{"compound": "GaN(10-10):NH2,H (one NH2 per top Ga, one H per top N) with 6.1 NH2 nm⁻² → F", "system": "reaction NH2(surface) + HF(g) → F(surface) + NH3(g), in-plane supercell area: 0.99 nm2", "method": "RPBE//r2SCAN+rVV10", "remark": "not checked against measurements", "integral reaction energy at this coverage, averaged from zero coverage [eV]": -0.84, "mean energy of reaction for raising the coverage from 4.1 per nm² to this value [eV]": -0.54}
{"compound": "β-Si3N4(0001) with 6.0 F and 6.0 NH per nm², after adsorbing 2.7 HF per nm²", "system": "reaction HF(g) → HF(surface, split or whole), 1.50 nm² cell", "method": "RPBE//r2SCAN+rVV10", "remark": "not checked against measurements; a rebuilt layer, which a real surface needn't reach", "mean energy of reaction for raising the coverage from 1.3 per nm² to this value [eV]": -0.65}
{"compound": "hydroxylated bixbyite Y2O3(111), with 3.1 bridging OH per nm², after adsorbing 4.1 HCl per nm²", "system": "reaction HCl(g) → HCl(surface, split or whole), 1.94 nm² cell", "method": "HSE06//r2SCAN+rVV10", "remark": "not checked against measurements; a rebuilt layer, which a real surface needn't reach", "integral reaction energy at this coverage, averaged from zero coverage [eV]": -1.88, "mean energy of reaction for raising the coverage from 3.1 per nm² to this value [eV]": -1.14}
{"compound": "H-covered ZrN(100) at a coverage of 1.2 H atoms/nm², starting from the clean surface", "system": "reaction H(g) → H(surface), in-plane supercell area: 0.84 nm2", "method": "RPBE//r2SCAN+rVV10", "remark": "not checked against measurements", "integral reaction energy at this coverage, averaged from zero coverage [eV]": -2.32}
{"compound": "Ge(110):H, one H on each top Ge atom, after substituting Br for 8.8 H per nm²", "system": "reaction H(surface) + 1/2 Br2(g) → Br(surface) + 1/2 H2(g), in-plane supercell area: 1.36 nm2", "method": "RPBE//r2SCAN+rVV10", "remark": "r2SCAN+rVV10 missed its lab check on metals; a rebuilt layer, which a real surface needn't reach", "integral reaction energy at this coverage, averaged from zero coverage [eV]": -0.79}
{"compound": "I-covered Rh(111) at a coverage of 12.1 I atoms/nm², starting from the clean surface", "system": "reaction HI(g) → I(surface) + 1/2 H2(g), in-plane supercell area: 0.75 nm2", "method": "rev-vdW-DF2//r2SCAN+rVV10", "remark": "r2SCAN+rVV10 missed its lab check; a rebuilt layer, which a real surface needn't reach; r2SCAN+rVV10's magnetism here may be an artefact", "integral reaction energy at this coverage, averaged from zero coverage [eV]": -1.08}
{"compound": "α-quartz SiO2(0001) with 9.7 geminal silanols per nm², after replacing 6.3 OH per nm² by Cl", "system": "reaction OH(surface) + HCl(g) → Cl(surface) + H2O(g), 1.44 nm² cell", "method": "RPBE//r2SCAN+rVV10", "remark": "not checked against measurements; a rebuilt layer, which a real surface needn't reach", "integral reaction energy at this coverage, averaged from zero coverage [eV]": 0.37, "mean energy of reaction for raising the coverage from 3.5 per nm² to this value [eV]": 0.24}
{"compound": "initially bare 4H-SiC(11-20) after adsorption of 14.9 HF per nm²", "system": "reaction HF(g) → HF(surface, split or whole), in-plane supercell area: 1.07 nm2", "method": "r2SCAN+rVV10", "remark": "this method missed its lab check on metals; a rebuilt layer, which a real surface needn't reach", "integral reaction energy at this coverage, averaged from zero coverage [eV]": -2.80, "mean energy of reaction for raising the coverage from 11.2 per nm² to this value [eV]": -1.67}
{"compound": "N-covered Ir(100) at a coverage of 0.9 N atoms/nm², starting from the clean surface", "system": "reaction N(g) → N(surface), in-plane supercell area: 1.18 nm2", "method": "r2SCAN+rVV10", "remark": "this method missed its lab check", "integral reaction energy at this coverage, averaged from zero coverage [eV]": -5.08}